compound	system	functional	remark	ΔEf [eV]
CsCl-type MnRh	neutral Rh vacancy (V_{Rh}), supercell size: 32 atoms, chemical potential limit: Mn-rich	BEEF-vdW	doubtful: it includes the strain energy of another functional's geometry	1.40